Calculated properties

At the r2SCAN level, ZnGa₂Se₃S [No. 1] shows an elastic stiffness constant C24 of 2.7 GPa, an elastic stiffness constant C25 of 0.2 GPa, an elastic stiffness constant C26 of 1.8 GPa, an elastic stiffness constant C34 of 2.8 GPa, an elastic stiffness constant C35 of -3.2 GPa and an elastic stiffness constant C36 of 0.3 GPa.

At the r2SCAN+rVV10 level, C₂₀H₂₀N₆NiO₁₀ [No. 2] shows an elastic stiffness constant C44 of 5.1 GPa, an elastic stiffness constant C55 of 13.3 GPa, an elastic stiffness constant C66 of 9.4 GPa, an elastic stiffness constant C14 of -4.0 GPa, an elastic stiffness constant C15 of 7.1 GPa and an elastic stiffness constant C16 of -3.2 GPa.

According to r2SCAN, CsAu(NH₃) [No. 15] has an elastic stiffness constant C44 of 3.8 GPa, an elastic stiffness constant C55 of 10.2 GPa, an elastic stiffness constant C66 of 4.2 GPa, an elastic stiffness constant C15 of -0.4 GPa, an elastic stiffness constant C25 of 0.4 GPa and an elastic stiffness constant C35 of 0.1 GPa.

According to r2SCAN, SrCo2Si [R-3m] has an elastic stiffness constant C11 of 230 GPa, an elastic stiffness constant C12 of 85.7 GPa, an elastic stiffness constant C13 of 9.6 GPa, an elastic stiffness constant C33 of 144 GPa, an elastic stiffness constant C44 of 10.8 GPa and an elastic stiffness constant C14 of -0.2 GPa.

According to r2SCAN, Zr₃Co₂Si₄ [No. 12] has an elastic stiffness constant C44 of 106 GPa, an elastic stiffness constant C55 of 90.8 GPa, an elastic stiffness constant C66 of 130 GPa, an elastic stiffness constant C15 of -2.2 GPa, an elastic stiffness constant C25 of 11.3 GPa and an elastic stiffness constant C35 of -21.2 GPa.

According to r2SCAN, CsIn(HPO₄)₂ [No. 2] has an elastic stiffness constant C45 of -2.3 GPa, an elastic stiffness constant C46 of 1.5 GPa and an elastic stiffness constant C56 of 4.9 GPa.

At the r2SCAN+rVV10 level, C13H10CdFNO5 [P-1] shows an elastic stiffness constant C11 of 56.2 GPa, an elastic stiffness constant C12 of 9.7 GPa, an elastic stiffness constant C13 of 10.0 GPa, an elastic stiffness constant C22 of 24.8 GPa, an elastic stiffness constant C23 of 13.7 GPa and an elastic stiffness constant C33 of 15.9 GPa.

At the r2SCAN level, V₂MoB₂ [No. 127] shows an elastic stiffness constant C11 of 612 GPa, an elastic stiffness constant C12 of 117 GPa, an elastic stiffness constant C13 of 150 GPa, an elastic stiffness constant C33 of 498 GPa, an elastic stiffness constant C44 of 202 GPa and an elastic stiffness constant C66 of 178 GPa.

According to r2SCAN, Cr₅Fe [No. 65] has an elastic stiffness constant C44 of 114 GPa, an elastic stiffness constant C55 of 100 GPa and an elastic stiffness constant C66 of 130 GPa.

According to r2SCAN+U, BaMnV₂O₈ [No. 12] has an elastic stiffness constant C44 of 40.1 GPa, an elastic stiffness constant C55 of 29.9 GPa, an elastic stiffness constant C66 of 36.1 GPa, an elastic stiffness constant C15 of -18.9 GPa, an elastic stiffness constant C25 of -10.3 GPa and an elastic stiffness constant C35 of -9.2 GPa.

At the r2SCAN level, RuRh₂Ge₄ [No. 12] shows an elastic stiffness constant C11 of 218 GPa, an elastic stiffness constant C12 of 92.7 GPa, an elastic stiffness constant C13 of 74.5 GPa, an elastic stiffness constant C22 of 157 GPa, an elastic stiffness constant C23 of 98.1 GPa and an elastic stiffness constant C33 of 266 GPa.

At the r2SCAN level, Sr₃Ni₂Sn₄ [No. 12] shows an elastic stiffness constant C11 of 67.2 GPa, an elastic stiffness constant C12 of 39.3 GPa, an elastic stiffness constant C13 of 31.2 GPa, an elastic stiffness constant C22 of 114 GPa, an elastic stiffness constant C23 of 27.9 GPa and an elastic stiffness constant C33 of 86.1 GPa.

At the r2SCAN+rVV10 level, Ag₂SnTe₃ [No. 43] shows an elastic stiffness constant C44 of 16.6 GPa, an elastic stiffness constant C55 of 17.4 GPa and an elastic stiffness constant C66 of 7.1 GPa.

At the r2SCAN level, Ba₄SnBi [No. 141] shows an elastic stiffness constant C11 of 44.4 GPa, an elastic stiffness constant C12 of 11.3 GPa, an elastic stiffness constant C13 of 11.0 GPa, an elastic stiffness constant C33 of 44.8 GPa, an elastic stiffness constant C44 of 7.2 GPa and an elastic stiffness constant C66 of 7.0 GPa.

According to r2SCAN, Mg₂Cu₃Ga [No. 194] has an elastic stiffness constant C11 of 183 GPa, an elastic stiffness constant C12 of 57.2 GPa, an elastic stiffness constant C13 of 57.4 GPa, an elastic stiffness constant C33 of 194 GPa and an elastic stiffness constant C44 of 54.4 GPa.

At the r2SCAN level, Sr₃Pt₄Zn₇ [No. 12] shows an elastic stiffness constant C44 of 30.4 GPa, an elastic stiffness constant C55 of 19.0 GPa, an elastic stiffness constant C66 of 25.0 GPa, an elastic stiffness constant C15 of -3.0 GPa, an elastic stiffness constant C25 of 4.0 GPa and an elastic stiffness constant C35 of 8.8 GPa.

At the r2SCAN level, Ca₂Pd₆B [No. 225] shows an elastic stiffness constant C11 of 178 GPa, an elastic stiffness constant C12 of 98.6 GPa and an elastic stiffness constant C44 of 55.2 GPa.

At the r2SCAN level, Ba2Mg16Ag [R3m] shows an elastic stiffness constant C11 of 64.0 GPa, an elastic stiffness constant C12 of 19.7 GPa, an elastic stiffness constant C13 of 14.9 GPa, an elastic stiffness constant C33 of 72.0 GPa, an elastic stiffness constant C44 of 19.2 GPa and an elastic stiffness constant C14 of -0.3 GPa.

At the r2SCAN+rVV10 level, Sr₅Mg₂Sb₅F [No. 63] shows an elastic stiffness constant C44 of 27.2 GPa, an elastic stiffness constant C55 of 36.2 GPa and an elastic stiffness constant C66 of 27.1 GPa.

According to r2SCAN, Y3AgAu2 [P4/mmm] has an elastic stiffness constant C11 of 129 GPa, an elastic stiffness constant C12 of 67.2 GPa, an elastic stiffness constant C13 of 66.0 GPa, an elastic stiffness constant C33 of 125 GPa, an elastic stiffness constant C44 of 34.6 GPa and an elastic stiffness constant C66 of 34.5 GPa.

According to r2SCAN, Y₂(SeO₃)₃ [No. 2] has an elastic stiffness constant C44 of 24.1 GPa, an elastic stiffness constant C55 of 22.7 GPa, an elastic stiffness constant C66 of 13.2 GPa, an elastic stiffness constant C14 of 2.7 GPa, an elastic stiffness constant C15 of -4.4 GPa and an elastic stiffness constant C16 of -1.5 GPa.

At the r2SCAN level, HfPd₂Au₄ [No. 12] shows an elastic stiffness constant C46 of -0.1 GPa.

At the r2SCAN level, Hg(OH)F [No. 19] shows an elastic stiffness constant C44 of 6.2 GPa, an elastic stiffness constant C55 of 13.3 GPa and an elastic stiffness constant C66 of 15.2 GPa.

According to r2SCAN, LaYRh [No. 14] has an elastic stiffness constant C11 of 84.1 GPa, an elastic stiffness constant C12 of 42.7 GPa, an elastic stiffness constant C13 of 43.3 GPa, an elastic stiffness constant C22 of 88.9 GPa, an elastic stiffness constant C23 of 39.2 GPa and an elastic stiffness constant C33 of 76.7 GPa.